Calculated properties

| formula | system | method | remark | shortest bond from adsorbate Ru to surface Ru [Å] | longest Ru-C bond length within the adsorbate [Å] | longest C-C bond length within the adsorbate [Å] |
|---|---|---|---|---|---|---|
| Ru(cyclo[CH2CHCHCHCHCH]) adsorbed on Ru(10-15) precovered with 13.3 O per nm² | 1.35 nm² cell | rev-vdW-DF2 | the search may have missed a lower arrangement of the layer | 2.60 | 2.25 | 1.52 |